First-principles data

When oxygen vacancy near the a-HfO2/a-InGaZn4O7 interface (depth in a-InGaZn4O7 = 2.7 Å, relative to interface 1) is calculated with TASK (remark: one site in one model; the glass itself may hold the carrier; includes a wider rearrangement of the stack; a lower structure may be missing; the same calculation in HSE06 missed its lab check), the (+2/0) charge transition level above the a-InGaZn4O7 VBM is 2.14 eV.

We ran HISS on near-interfacial V_O defect with one S atom added, a-Al2O3 on a-InGaZn4O7 (depth in a-Al2O3 = 0.1 Å, relative to interface 1) (remark: one site in one model; the defect moves or rebonds away from this site; its depth differs with its charge; the same calculation in HSE06 missed its lab check) and found that its (+4/+2) charge transition level above the a-InGaZn4O7 VBM is 1.33 eV.